Calculated properties

We ran HSE06 on r2SCAN geometries on an In atom (with a share of the trapped electrons; neighbours O at 2.14, 2.23 and 2.25 Å; nearest metal Zn at 2.67 Å; 2.87 Å from the defect) at an O vacancy holding one H (charge -1; as H on metal; the missing O was bonded to 1 In, 1 Ga and 1 Zn; nearest metals Zn at 1.8 Å, In at 2.4 Å, Ga at 2.8 Å, In at 2.9 Å and Zn at 3.0 Å) in amorphous InGaZnO4 with a low mass density of 5.53 g cm⁻³ (remark: such values missed their lab check, which had only other elements; a learned potential made the glass; metals trap two of the electrons, and in HSE06 such forms are almost never as stable as charge +1; includes a lasting rearrangement of the glass) and found that its ¹¹⁵In quadrupolar coupling constant C_Q is -351 MHz and its η (EFG) is 0.78.